Computed values

cubic Ni$_{3}$PdCu$_{2}$Sn$_{2}$ [Pn$\bar{3}$m] / MACE-MPA-0 (machine-learned potential) / frequency of the highest optical mode at Γ in the computed cell: 225.7 cm-1